{"compound": "amorphous In-Ga-Zn-O (In:Ga:Zn = 3:2:1)", "system": "Ga atom (bonded to 4 O; to 5 O without the defect; 3.28 Å from the defect) at interstitial H (charge -1; as a hydroxyl; nearest metals Zn at 2.2 Å, Zn at 2.4 Å, Zn at 2.5 Å, In at 3.0 Å and In at 3.1 Å)", "method": "DFT (r2SCAN)", "remark": "such values missed their lab check; a learned potential made the glass; the structure isn't a minimum in HSE06; it may ionize in a larger cell; metals trap two of the electrons, and in HSE06 such forms are almost never as stable as charge +1", "C_Q(⁷¹Ga) [MHz]": 23.6, "η_Q": 0.85}
{"compound": "a-Ga2O3", "system": "Ga atom (bonded to 4 O; 3.88 Å from the defect) at interstitial H (charge -1; as a hydroxyl; nearest metals Ga at 2.4 Å, Ga at 2.5 Å, Ga at 2.7 Å, Ga at 2.9 Å and Ga at 3.2 Å)", "method": "DFT (r2SCAN)", "remark": "such values missed their lab check; a learned potential made the glass; metals trap two of the electrons; includes a lasting rearrangement of the glass", "C_Q(⁷¹Ga) [MHz]": 15.4, "η_Q": 0.89}
{"compound": "amorphous In-Ga oxide (In:Ga = 1:1)", "system": "Ga atom (with a share of the trapped electrons; neighbours O at 1.87, 1.89 and 1.89 Å; nearest metal Ga at 2.40 Å; 3.89 Å from the defect) at interstitial H (charge -1; as a hydroxyl; nearest metals Ga at 2.6 Å, In at 2.6 Å, In at 2.6 Å, Ga at 3.1 Å and In at 3.2 Å)", "method": "LAK on r2SCAN geometries", "remark": "such values missed their lab check; a learned potential made the glass; it may ionize in a larger cell; metals trap two of the electrons, and in HSE06 such forms are almost never as stable as charge +1; includes a lasting rearrangement of the glass", "C_Q(⁷¹Ga) [MHz]": -21.1, "η_Q": 0.82}
{"compound": "a-InGaO (In:Ga = 1:5)", "system": "Ga atom (bonded to 5 O; 3.04 Å from the defect) at interstitial H (charge +1; as a hydroxyl; nearest metals Ga at 2.4 Å, Ga at 2.5 Å, Ga at 2.6 Å, Ga at 3.0 Å and Ga at 3.4 Å)", "method": "HSE06 on r2SCAN geometries", "remark": "such values missed their lab check; a learned potential made the glass", "C_Q(⁷¹Ga) [MHz]": 16.2}
{"compound": "a-InGaO (In:Ga = 1:2)", "system": "Ga atom (bonded to 4 O; 2.75 Å from the defect) at interstitial H (charge +1; as a hydroxyl; nearest metals Ga at 2.6 Å, Ga at 2.6 Å, Ga at 2.7 Å, Ga at 3.1 Å and In at 3.3 Å)", "method": "DFT (r2SCAN)", "remark": "such values missed their lab check; a learned potential made the glass; includes a lasting rearrangement of the glass; the sign means little, as η is near 1", "C_Q(⁷¹Ga) [MHz]": -20.0, "η_Q": 0.97}
{"compound": "a-GaZnO (Ga:Zn = 2:1)", "system": "Ga atom (bonded to 4 O; 3.61 Å from the defect) at an O vacancy holding one H (charge -1; as H on metal; the missing O was bonded to 2 Ga and 1 Zn; nearest metals Ga at 1.7 Å, Zn at 2.0 Å, Ga at 2.5 Å, Zn at 3.0 Å and Ga at 3.1 Å)", "method": "DFT (r2SCAN)", "remark": "such values missed their lab check; a learned potential made the glass; metals trap two of the electrons; the sign means little, as η is near 1", "C_Q(⁷¹Ga) [MHz]": 10.9, "η_Q": 0.93}
{"compound": "a-GaZnO (Ga:Zn = 5:1)", "system": "Ga atom (bonded to 4 O; 2.93 Å from the defect) at an O vacancy (charge +2; the missing O was bonded to 2 Ga and 1 Zn; nearest metals Zn at 2.2 Å, Ga at 2.4 Å, Ga at 2.9 Å, Zn at 3.3 Å and Ga at 3.3 Å)", "method": "HSE06 on r2SCAN geometries", "remark": "such values missed their lab check; a learned potential made the glass; includes a lasting rearrangement of the glass", "C_Q(⁷¹Ga) [MHz]": 26.5}
{"compound": "a-InGaO (In:Ga = 2:1)", "system": "Ga atom (bonded to 5 O at 1.83 to 2.19 Å), quenched, defect-free, sample ID 7", "method": "DFT (r2SCAN)", "remark": "such values missed their lab check; a learned potential made the glass; the sign means little, as η is near 1", "C_Q(⁷¹Ga) [MHz]": 11.9, "η_Q": 0.97}